Calculated properties

Within r2SCAN, an In atom (bonded to 4 O; 3.37 Å from the defect) at an O vacancy (charge +2; the missing O was bonded to 2 In and 1 Ga; nearest metals Ga at 2.1 Å, In at 2.5 Å, In at 2.5 Å, Ga at 2.6 Å and Ga at 3.3 Å) in amorphous InGaZnO4 (remark: not checked against measurements; a learned potential made the glass; without the cell's charged background, about 0.2 eV higher per unit of positive charge; with the core hole its sign may differ) is found to have an In 1s BE shift (initial state only) vs. mean In BE of the defect-free film of -0.05 eV and a defect-induced initial-state shift in the In 1s binding energy of the same atom of 0.07 eV.
Within ωB97M-V/SMD//B3LYP-D4, the aqueous cleavage of the Si-H bond of Si(SiH3)3-H (a cluster model of silicon) by F⁻ with NH4⁺ (1 M pre-complexed etchant, +3 explicit H2O, associative route) (remark: this method missed its lab check) is found to have an E_elec(RC) rel. to isolated reactants of -33.2 kJ/mol, an electronic energy of the first transition state (Si-F bond formation) relative to the separated reactants of 13.1 kJ/mol, a ΔEel(separated reactants → intermediate adduct) of 2.9 kJ/mol, a relative electronic energy of TS2 (Si–H scission with H transfer, separated reactants = 0) of 61.5 kJ/mol and a relative electronic energy of the product complex (separated reactants set to zero) of -32.9 kJ/mol.
Mo at the coincidence interface of Ru(0001) with bcc Ta(110) (most stable site, one solute atom per 0.76 nm², matched at 6:5 surface cells, rotated by 19.5°, Ta strained by 0.2% and -1.8%) was studied in r2SCAN (remark: an idealized interface, with no sites tried inside the Ta), where its shortest Mo-Ru distance from the solute equals 2.62 Å, its Bader charge of solute Mo equals 0.86 e and its molybdenum solute atomic volume from Voronoi analysis equals 13.6 Å^3.
Mg on Ga's site in beta-Ga2O3 (space group C2/m) (charge +1, spin 1, on the Ga site with 6 O at a mean 2.00 Å, about C1 symmetry) was studied in HSE06, where its total spin population on the Ga atoms equals -0.04 electrons, its total spin population on the Mg atoms equals -0.01 electrons and its total spin population on the O atoms equals 2.05 electrons.
La5Ni2Al3 (space group Cmcm) (r2SCAN structure, axes b < c < a) was studied in LAK + Boltzmann transport with a constant mean free path (remark: the same calculation in r2SCAN missed its lab check; the mean Hall coefficient's sign depends on the scattering that is assumed), where its initial slope dρ_H/dB of the ordinary Hall resistivity for B ∥ a at 295 K (negative if electron-like) equals 5.53 ×10⁻¹⁰ m³/C, its 295 K ordinary Hall coeff. (low field, B along b, − for electrons, + for holes) equals -1.14 ×10⁻¹⁰ m³/C, its ordinary part of the weak-field Hall coefficient at 295 K for H//c (RH < 0 if electron-like) equals 3.63 ×10⁻¹⁰ m³/C and its ordinary Hall effect (OHE) coefficient averaged over orientations at 295 K (weak field, negative for electrons) equals 2.67 ×10⁻¹⁰ m³/C.
the gas-phase dissociative ionization e⁻ + ZrF2(NMe2)2 → ZrF2(NMe2)⁺ + NMe2 + 2 e⁻ was studied in B2GP-PLYP-D3(BJ)//ωB97X-D3(BJ) (remark: not checked against measurements), where its reaction threshold energy from thermochemistry at 0 K equals 10.49 eV.
Cr_i in rhombohedral germanium monotelluride was studied in r²SCAN+rVV10 with HSE06 band edges (remark: a lower state may be missing; spin-orbit coupling matters here, and is left out; less sure for a partly filled d or f shell; this method missed its lab check), where its ε(0/+1) − Ev equals 0.70 eV and its Ec − ε(0/+1) equals 0.02 eV.
A Zn atom (with a share of the trapped electrons; neighbours O at 1.90, 1.94 and 1.97 Å; nearest metal Zn at 3.04 Å; 2.55 Å from the defect) at an O vacancy (charge 0; the missing O was bonded to 3 In and 1 Zn; nearest metals In at 2.0 Å, In at 2.4 Å, Zn at 2.6 Å, In at 2.8 Å and Zn at 3.4 Å) in amorphous In-Zn oxide (In:Zn = 1:1) was studied in r2SCAN (remark: such values missed their lab check; a learned potential made the glass), where its QCC C_Q for Zn-67 equals 44.7 MHz and its electric-field-gradient (EFG) asymmetry η equals 0.33.
Within ωB97M(2)//PBE0-D3(BJ), the gas-phase reaction SiF → Si + F is found to have a bond strength as the dissociation enthalpy at T = 298 K of 583.2 kJ/mol.
CH3O/γ-TiAl(110) (Al-terminated) was studied in r²SCAN+rVV10//rev-vdW-DF2 (remark: the same calculation in rev-vdW-DF2 missed its lab check; the slab's lower magnetic state isn't used), where its formation energy relative to CH4(g), H2O(g) and H2(g) equals -0.15 eV.
Within r²SCAN + Landauer transport, the Σ3 (441)/(225)[1-10] asymmetric tilt grain boundary in bcc Mo (remark: this method missed its lab check; may not be converged) is found to have a specific resistance (resistance × area) of 0.888 fΩ m², an average electron reflection coefficient, incident from the (441) grain of 50.8 %, an average electron reflection coefficient, incident from the (225) grain of 52.2 % and a Landauer conductance divided by cross-sectional area of 0.5795 ×10¹⁵ S/m².
Within r²SCAN with a full core hole, an O atom (neighbours Zn at 1.88 Å (which has 3 O), Zn at 2.06 Å (4 O), Zn at 2.06 Å (4 O), In at 2.19 Å (6 O)) in amorphous In-Zn mixed oxide with a molar In-to-Zn ratio of 1:3 (pristine structure from quench run 4, 1 eV line broadening, absolute energy scale set by the measured peak of ZnO) (remark: not checked against measurements; a learned potential made the glass) is found to have an O K-edge absorption cross section at the 1st of 3 peaks of 0.88 Mb, a σ_abs at O K-edge peak 2 of 3 of 1.04 Mb and a σ_peak (O K-edge XAS, peak 3 of 3) of 0.38 Mb.
Within transition-state theory on PBE0-D3(BJ), the gas-phase reaction In(OEt)3 + H2S → In(OEt)2(SH) + EtOH (remark: not checked against measurements; the reactants first form a complex; the barrier from the reactants' complex may be much higher) is found to have a log10 of the pseudo-first-order rate coefficient (s⁻¹) at 300 °C under 100 Pa of the co-reactant of 6.3 and a log10 of the pseudo-first-order rate coefficient (s⁻¹) at 400 °C under 100 Pa of the co-reactant of 5.6.
the C_Si–H complex near the Si(001)/SiO2 interface (3.8 angstroms inside the silicon from interface 1) was studied in HISS (remark: one site in one model; one charge is only metastable; the same calculation in HSE06 missed its lab check), where its +1/0 trap level above the silicon valence band edge equals -0.04 eV.
Within r2SCAN, O_N in orthorhombic disilicon dinitride oxide (space group Cmc21) (defect charge of -1) (remark: the vacancy's electrons may be shared out unevenly) is found to have a Bader charge on a single Si atom at 3.4 Å from the defect centre of 3.11 e, a Bader charge on a single N atom at 3.4 Å from the defect centre of -2.31 e and a Bader charge on a single Si atom at 4.0 Å from the defect centre of 3.12 e.
A surface O atom (bonded to 3 Ti; accepting an H bond from N; 0.1 Å below the adsorbate-free surface's top heavy atom) beside intact adsorbed NMe3 on (111) face of TiN with a full O adlayer, one-third H-capped, occupying the positions of the missing next N layer (coverage = 1.08/nm2) was studied in r²SCAN on r²SCAN+rVV10 geometries (remark: an idealized termination), where its ground-state Bader charge of O equals -1.29 e.
Within HSE06, an O atom (bonded to 2 Si at 1.62 to 1.63 Å with an angle of 147°; 3.2 Å from the defect's centre; 3.8 Å into the amorphous SiO2 from the interface at the Si face (0001) of 4H-SiC) at a Si dangling bond (backed by three O) (charge 0; spin moment 1 μB; 4.6 Å into the amorphous SiO2 from the interface at the Si face (0001) of 4H-SiC) in a stack of SiO2 on the {0001} faces of 4H-SiC (remark: one small model of the interface) is found to have a ground-state IAO charge of O of -0.92 e.
Within LDA, tetragonal (P42/nmc) ZrO2 with Si on 12.5% of the cation sites, with the dopants clustered on neighbouring sites (stress-free, Zr28Si4O64 cell) (remark: the same calculation in r2SCAN+rVV10 missed its lab check; the tetragonal cell is distorted, and is tetragonal only on average) is found to have a mean static relative permittivity at constant strain of 30.0, a lowest eigenvalue of the clamped static dielectric tensor of 22.2, an intermediate principal low-frequency dielectric constant at constant strain, ionic plus electronic of 32.5 and a highest principal component of the static clamped-strain permittivity of 35.4.
Within r²SCAN+rVV10, Pmn21-HfO2 (polar orthorhombic) as a freestanding (011) slab 3 cation layers thick (indexed to lattice parameters 3.4, 5.1 and 3.8 Å, clean slab, sides designated by its bulk-truncated polarization) (remark: not checked against measurements; the film left that phase as it relaxed, and what it became depends on the search) is found to have a d_1,2 (cation layers numbered from the P+ surface) of 3.161 Å and a d_2,3 (cation layers numbered from the P+ surface) of 3.161 Å.
an overlayer of SiH3 on the Si-terminated hexagonal MoSi2(10-11) surface (1.07 nm² of surface per periodic cell) was studied in rev-vdW-DF2 (remark: not checked against measurements; the surface itself rearranges; at best metastable in rev-vdW-DF2), where its ΔEf per adsorbate at 7.5 nm^-2 vs. SiH4(g) and H2(g), mean equals -0.31 eV and its ΔEf per adsorbate at 8.4 nm^-2 vs. SiH4(g) and H2(g), mean equals -0.26 eV.
gaseous TeMe2 (name: dimethyltellurium) was studied in ωB97M-V//ωB97X-D3(BJ) (remark: not checked against measurements), where its ionization energy without geometry relaxation equals 7.81 eV and its adiabatic ionisation energy equals 7.78 eV.
the gas-phase reaction IrH(CO)4 → Ir(CO)4 + H was studied in ωB97M-V//PBE0-D3(BJ) (remark: not checked against measurements), where its reaction enthalpy at 298 K equals 313.1 kJ/mol.
AlH3(N(CH3)3) adsorbed on Al/Sc-terminated Al3Sc(111) was studied in detailed balance with unit sticking on rev-vdW-DF2 (remark: this method missed its lab check on binding energies; some starts fell apart, so it may be short-lived), where its log₁₀ of the desorption rate coefficient in s⁻¹ at 200 °C equals 1.8, its log₁₀ of the desorption rate coefficient in s⁻¹ at 300 °C equals 4.4 and its log₁₀ of the desorption rate coefficient in s⁻¹ at 400 °C equals 6.2.
Within r²SCAN+rVV10, a vacuum-separated ZrO2 (011) slab containing 7 cation planes and constructed from the non-centrosymmetric orthorhombic structure (space group Pca2_1) (c as the polar axis, unpassivated) (remark: not checked against measurements; it may have no barrier to the lower form; only metastable) is found to have a bond length averaged over cation layer 7 counting inward from the face toward which the polarization points of 2.093 Å.